First-principles data

According to PBEsol, LuSnO (P4/nmm) has a compression modulus of 82 GPa. According to PBEsol, Sr3B2O6 (R-3c) has a compression modulus of 81 GPa.